First-principles data

vdW-DF3-opt2 run on tetragonal MgTaPtAu in I-4m2 finished: density of states within about 0.4 eV of the Fermi level = 0.583 states/eV per atom
N12 run on trigonal HfMo3Se2Te6 in P3m1 finished: density of states within about 0.4 eV of the Fermi level = 0.283 states/eV per atom
r²SCAN+rVV10 run on Cu2Sn3ZnO6 in P4mm, on the lattice of Cd2Sn3ZnO6 finished: density of states within about 0.4 eV of the Fermi level = 0.278 states/eV per atom
vdW-DF-C09 run on monoclinic IrPt4Ni3Si4 in Pm finished: density of states within about 0.4 eV of the Fermi level = 0.256 states/eV per atom
revTPSS run on trigonal AlBNAs in P3m1, on the lattice of AlBNP finished: density of states within about 0.4 eV of the Fermi level = 0.157 states/eV per atom
DFT (PBEsol) run on orthorhombic Co2PtSiGe in Amm2 finished: density of states within about 0.4 eV of the Fermi level = 0.805 states/eV per atom, largest spin moment on one atom = 0.919 μB
DFT-LDA run on Cu4PbSiS4Se2 in Cm, -2.4% biaxial strain in the (001) plane finished: density of states within about 0.4 eV of the Fermi level = 0.330 states/eV per atom
r2SCAN meta-GGA run on Cu4P6N12O in I-43m finished: density of states within about 0.4 eV of the Fermi level = 0.402 states/eV per atom, spin polarisation near the Fermi level = -73.21 %, largest spin moment on one atom = 0.555 μB